Crystal & Symmetry & System & Method & Remark & Result \\
\hline
Hf2CoNiGe4 & Pm & - & HSE06 hybrid DFT & - & density of states within about 0.4 eV of the Fermi level 0.312 states/eV per atom \\
Sr2Au4ZnSi3 & C222, orthorhombic & tin substitutional on silicon (5-fold site), site fraction 1/9 & DFT (PBEsol) & - & density of states within about 0.4 eV of the Fermi level 0.385 states/eV per atom \\
Sc3Ru2Ga & P4/mmm, tetragonal & - & r2SCAN meta-GGA & - & density of states within about 0.4 eV of the Fermi level 0.452 states/eV per atom; shear modulus (Hill average) 61.46 GPa; Young's modulus (Hill average) 158.3 GPa; elastic constant C11 223.6 GPa; elastic constant C12 72.39 GPa; elastic constant C13 87.24 GPa \\
Sr2Pt3NiAl4 & C222, orthorhombic & - & r2SCAN meta-GGA & - & density of states within about 0.4 eV of the Fermi level 0.497 states/eV per atom \\
FeZrF6 & Fm-3m, cubic & - & OFR2 & - & density of states within about 0.4 eV of the Fermi level 0.505 states/eV per atom; spin polarisation near the Fermi level -100 %; largest spin moment on one atom 3.702 μB \\
BaZnCdGa2 & C2 & - & r2SCAN meta-GGA & - & density of states within about 0.4 eV of the Fermi level 0.422 states/eV per atom \\
Ca2Zn3GaGe4 & C222, orthorhombic & mercury substitutional on zinc (4-fold site), site fraction 1/9 & r2SCAN-L & - & density of states within about 0.4 eV of the Fermi level 0.219 states/eV per atom \\
ScW2Fe9 & R-3m, rhombohedral & neutral iron vacancy (12-fold site), 36 atoms per supercell & r2SCAN meta-GGA & - & density of states within about 0.4 eV of the Fermi level 0.728 states/eV per atom; spin polarisation near the Fermi level -4.54 %; net spin moment of the cell 59.17 μB; largest spin moment on one atom 2.662 μB \\
Au6In2Sn & C2/m & neutral Au vacancy (next to 5 Au, 4 In and 1 Sn), 27-atom cell & BEEF-vdW & - & density of states within about 0.4 eV of the Fermi level 0.330 states/eV per atom \\
InBi & Cmce, orthorhombic & neutral indium vacancy, 32 atoms per supercell & DFT (PBEsol) & - & density of states within about 0.4 eV of the Fermi level 0.557 states/eV per atom \\
Zr2InAl & I-4m2, tetragonal & cadmium substitutional on indium, 20% Cd-doped & DFT-LDA & - & density of states within about 0.4 eV of the Fermi level 0.700 states/eV per atom \\
WC-type ZrTe & - & cadmium substitutional on zirconium, site fraction 1/18 & r2SCAN+SOC & - & density of states within about 0.4 eV of the Fermi level 0.332 states/eV per atom \\
HfNb2WN2 & P4mm, tetragonal & sulfur substitutional on nitrogen (next to 4 Hf, 1 Nb and 1 W), site fraction 1/8 & DFT (PBEsol) & - & density of states within about 0.4 eV of the Fermi level 0.662 states/eV per atom \\
YRuAl11 & P-1, triclinic & neutral interstitial nitrogen atom, 26 atoms per supercell & v2-sregTM & - & density of states within about 0.4 eV of the Fermi level 0.373 states/eV per atom \\
YAuSi & P63mc, hexagonal & lanthanum substitutional on yttrium, site fraction 1/8 & r2SCAN meta-GGA & - & density of states within about 0.4 eV of the Fermi level 0.397 states/eV per atom \\
EuMgAl3 & F222, orthorhombic & - & SCAN+rVV10 & - & density of states within about 0.4 eV of the Fermi level 1.187 states/eV per atom; spin polarisation near the Fermi level 79.41 %; largest spin moment on one atom 6.608 μB \\
Cd5S3Se2 & Immm, orthorhombic & neutral sulfur vacancy (site 1 of 2), 30 atoms per supercell & DFT (PBEsol) & - & density of states within about 0.4 eV of the Fermi level 0.119 states/eV per atom \\
AlB2-type HfB2 & P6/mmm & Mo substituting for Hf, 1 in 8 & HSE06 hybrid DFT & - & density of states within about 0.4 eV of the Fermi level 0.130 states/eV per atom \\
LaPt4Zn & F-43m, cubic & - & optB88-vdW & - & density of states within about 0.4 eV of the Fermi level 0.396 states/eV per atom \\
NbAu2 & P6/mmm, hexagonal & tin substitutional on niobium, site fraction 1/9 & DFT (PBEsol) & - & density of states within about 0.4 eV of the Fermi level 0.453 states/eV per atom \\
Hf4ZrSe6Te4 & P3m1 & neutral Se interstitial, 45-atom cell & DFT (PBEsol) & - & density of states within about 0.4 eV of the Fermi level 0.251 states/eV per atom \\
LaYPd4Al2 & P-6m2, hexagonal & - & r2SCAN meta-GGA & - & density of states within about 0.4 eV of the Fermi level 0.523 states/eV per atom \\
WGe2 & Cmcm, orthorhombic & - & DFT (PBEsol) & - & density of states within about 0.4 eV of the Fermi level 0.394 states/eV per atom \\
FeSi & Pm-3m, cubic & titanium substitutional on silicon, site fraction 1/16 & DFT-LDA & doubtful: the average over energy may be far from the value at the Fermi level itself, and can even change the other way & density of states within about 0.4 eV of the Fermi level 0.516 states/eV per atom \\
Sc3Pt7Si4 & P-1, triclinic & neutral platinum vacancy (next to 5 Pt, 4 Sc and 3 Si), 28 atoms per supercell & r2SCAN meta-GGA & - & density of states within about 0.4 eV of the Fermi level 0.431 states/eV per atom \\
Ca2Ni & P-1, triclinic & - & r2SCAN meta-GGA & - & density of states within about 0.4 eV of the Fermi level 0.770 states/eV per atom \\
ε-Ti2N & P42/mnm & Cd substituting for Ti, 1 in 16 & HSE06 hybrid DFT & - & density of states within about 0.4 eV of the Fermi level 0.391 states/eV per atom \\
Pd2InGa & P4/mmm & - & r2SCAN meta-GGA & - & density of states within about 0.4 eV of the Fermi level 0.318 states/eV per atom \\
TaMo4S10 & Cm, monoclinic & - & GFN1-xTB (tight binding) & - & density of states within about 0.4 eV of the Fermi level 0.512 states/eV per atom \\
Ir2ZnGa & P4/mmm, tetragonal & neutral gallium vacancy, 32 atoms per supercell & DFT (PBEsol) & - & density of states within about 0.4 eV of the Fermi level 0.515 states/eV per atom \\
Cu12Al3Ag & C2/m, monoclinic & - & DFT (PBEsol) & doubtful: it relaxed to a cell whose proportions differ from the given one's by over 8% & density of states within about 0.4 eV of the Fermi level 0.306 states/eV per atom; energy of mixing from Cu3Al and Cu3Ag in the Immm structure 4.359 meV/atom \\
Mo2Re2S7Se & Pm, monoclinic & neutral native selenium interstitial, 24 atoms per supercell & BEEF-vdW & doubtful: the cells may differ in a second way, such as a distortion that only some of them made, so their differences needn't come from the stated change & density of states within about 0.4 eV of the Fermi level 0.363 states/eV per atom \\